DFT results

According to r²SCAN+rVV10, VRh₃(100) [Pm-3m] on cadmium oxide (100) [Fm-3m] has a minimum distance across the interface d_min of 1.77 Å and an interface dipole potential of 1.64 eV.
According to r²SCAN+rVV10, silver(111) [Fm-3m] on phosphorus(010) [Cmce] (remark: this method failed a lab check: work of separation) has a work of separation of 0.897 J m-2.
At the r²SCAN+rVV10 with HSE06 band edges level, IGZO(11-20) [R3m] contacted by terbium arsenide (100) [Fm-3m] (remark: this method failed a lab check: a barrier's change between two metals on one substrate; 4f levels left out) shows an n-type SBH of -0.0100 eV and a p-type SBH of 3.00 eV.
According to r²SCAN+rVV10, Cmc21 Ca3Ti2O7(100) on F-43m GaAs(100) has a work of separation of 1.14 J m-2, a minimum distance across the interface d_min of 1.90 Å and an interface dipole potential of -2.50 eV.
At the r²SCAN+rVV10 level, I4/mmm Ba2ZrO4(001) on Pnma Ca2Ge(100) shows a work of separation of 1.17 J m-2, a minimum distance across the interface d_min of 2.19 Å and an interface dipole potential of -1.63 eV.
At the r²SCAN+rVV10 with HSE06 band edges level, the rubidium telluride (111) [Fm-3m]/copper gallium sulfide (101) [I-42d] interface shows a valence band offset ΔE_v (positive if lower in CuGaS₂) of 1.08 eV and a conduction band offset ΔE_c (positive if lower in CuGaS₂) of 1.42 eV.
At the r²SCAN+rVV10 level, Pt₂B(0001) [P6₃/mmc] on ScAl₃N₄(010) [Cm] [wurtzite (11-20)], fit 2 (remark: this method failed a lab check: work of separation) shows a work of separation of 2.24 J m-2.
According to r²SCAN+rVV10, CdCl2 on WTeSe has an E_bind of 12.4 meV Å⁻², an interlayer distance d of 3.42 Å and an interface dipole energy of -0.0431 eV.
According to r²SCAN+rVV10, La₂I₅ (2L) has a work of separation of 0.220 J m-2, an in-plane interlayer spring constant per unit area (k_∥) of 15.0 GPa/nm and a vertical gap between the layers' outermost atomic centres of 1.75 Å.
According to a dielectric-dependent hybrid+SOC, the junction between β-Al₀.₂₅In₀.₂₅Ga₁.₅O₃ and β-AlIn₀.₂₅Ga₀.₇₅O₃ on β-Al₀.₂₅In₀.₂₅Ga₁.₅O₃(−201) (remark: this method failed a lab check: barrier for holes) has a valence band offset ΔE_v (positive if lower in β-AlIn₀.₂₅Ga₀.₇₅O₃) of 0.190 eV.
At the r²SCAN+rVV10 with HSE06 band edges level, the cesium hexachloroplatinate (110) [Fm-3m]/indium phosphide (110) [F-43m] interface shows a valence band offset ΔE_v (positive if lower in InP) of -1.69 eV and a conduction band offset ΔE_c (positive if lower in InP) of 0.0822 eV.
According to r²SCAN+rVV10, P4/mmm MnPt(001) on I4/mmm Ba2ZrO4(001) (remark: this method failed a lab check: work of separation) has a work of separation of 0.832 J m-2.
At the r²SCAN+rVV10 with HSE06 band edges level, the BaSiN₂(010) [Cmce]/Zr₃GeO₈(101) [I-42m] interface shows a valence band offset ΔE_v (positive if lower in Zr₃GeO₈) of 2.99 eV and a conduction band offset ΔE_c (positive if lower in Zr₃GeO₈) of 1.42 eV.
At the r²SCAN+rVV10 with HSE06 band edges level, the silver indium sulfide (110) [I-42d]/indium(I) iodide (111) [Cmcm] interface shows a valence band offset ΔE_v (positive if lower in InI) of -0.817 eV and a conduction band offset ΔE_c (positive if lower in InI) of -0.780 eV.
At the r2SCAN meta-GGA level, a solid solution of gold in aluminum at a temperature of 550 K shows a ΔG_seg (bulk → GB) of -0.470 eV, a strongest segregation energy of -0.527 eV and a volume change per dissolved impurity atom of 0.616 Å^3.
According to r²SCAN+rVV10 with HSE06 band edges, Fm-3m Li2Se(110) on Pm-3m BaSnO3(100), fit 2 has a valence band offset ΔE_v (positive if lower in BaSnO₃) of 1.85 eV and a conduction band offset ΔE_c (positive if lower in BaSnO₃) of 2.95 eV.
According to r2SCAN meta-GGA, IrRh₃ (space group I4/mmm, #139) has an enthalpy of formation of -0.02 eV/atom.
At the r²SCAN+rVV10 level, SmRh(110) [Pm-3m] on germanium telluride (110) [Fm-3m] shows a minimum distance across the interface d_min of 2.46 Å and an interface dipole potential of -1.19 eV.
At the a dielectric-dependent hybrid+SOC level, the junction between K₀.₅Ag₀.₅Ta₀.₅Nb₀.₅O₃ and Ba₀.₅Pb₀.₅TiO₃ on SrTiO₃(001) shows a valence band offset ΔE_v (positive if lower in Ba₀.₅Pb₀.₅TiO₃) of -0.672 eV, a calculated E_g(K₀.₅Ag₀.₅Ta₀.₅Nb₀.₅O₃) of 3.00 eV and a calculated E_g(Ba₀.₅Pb₀.₅TiO₃) of 2.46 eV.
According to r2SCAN meta-GGA, GaAuZr (space group P-6m2, #187) has an enthalpy of formation of -0.68 eV/atom.
At the r²SCAN+rVV10 with HSE06 band edges level, platinum dioxide/mercuric iodide bilayer (remark: this method failed a lab check: barrier for holes) shows a valence band offset ΔE_v (positive if lower in PtO₂) of 1.68 eV.
In the lab, Al on Si shows a Schottky barrier for electrons of 0.69 eV (single crystal, (111) face, n-type, I-V) and a Schottky barrier for holes of 0.58 eV (thick diode, I-V). At the r²SCAN with HSE06 band edges level, the aluminum/silicon(100) contact (remark: this method failed a lab check: a barrier's change between two contacts on one III–V crystal; this method failed a lab check: a barrier's change between two nitrides or other such compounds on Si or Ge) shows an n-type SBH of 0.567 eV and a p-type SBH of 0.552 eV.
At the r²SCAN+rVV10 with HSE06 band edges level, tin diselenide/molybdenum trioxide bilayer (remark: unreliable, as it has next to no gap) shows a conduction band offset ΔE_c (positive if lower in MoO₃) of 0.830 eV.
According to r²SCAN+rVV10, titanium digermanide (010) [Fddd] on aluminum phosphate (0001) [P3₁21] has a minimum distance across the interface d_min of 1.95 Å and an interface dipole potential of -1.94 eV.
At the r2SCAN meta-GGA level, GaTiFe₂ (311) (space group Fm-3m, #225) shows a work function of 3.82 eV.
At the r²SCAN+rVV10 with HSE06 band edges level, the calcium stannate (001) [Pnma]/antimony trisulfide (100) [Pnma] interface shows a valence band offset ΔE_v (positive if lower in Sb₂S₃) of -2.38 eV and a conduction band offset ΔE_c (positive if lower in Sb₂S₃) of 0.0442 eV.
According to r²SCAN+rVV10, KTbS₂(0001) [R-3m] on tantalum(V) nitride (001) [Cmcm] has a work of separation of 0.706 J m-2, a minimum distance across the interface d_min of 2.64 Å and an interface dipole potential of -2.99 eV.
According to r²SCAN+rVV10, tantalum carbide (100) [Fm-3m] on TaNi₂(001) [I4/mmm] has a work of separation of 4.21 J m-2, a minimum distance across the interface d_min of 1.88 Å and a contact potential of -1.59 eV.
According to r²SCAN+rVV10, titanium disilicide (010) [Fddd] on antimony telluride (0001) [R-3m] (remark: this method failed a lab check: work of separation) has a work of separation of 0.949 J m-2.
According to r²SCAN+rVV10, gold(111) on a fluorite-type strontium fluoride (111) substrate (remark: this method failed a lab check: a work of adhesion's change between two substrates) has a work of separation of 0.450 J m-2, a work of adhesion (capped at twice the metal surface energy) of 0.448 J m-2 and a wetting angle of 129 °.
At the r²SCAN+rVV10 level, CdZnTe₂(100) [P-4m2] [zincblende (110)] on strontium orthovanadate (01-12) [R-3m] shows a work of separation of 0.486 J m-2, a minimum distance across the interface d_min of 1.93 Å and an interface dipole potential of 1.01 eV.
At the derived from HSE06 and from an estimate of the branch point (r²SCAN+rVV10) level, Zn₂AsI (space group I-42d, #122) shows a shifted BPE referenced to the top of the valence band of 1.152 eV.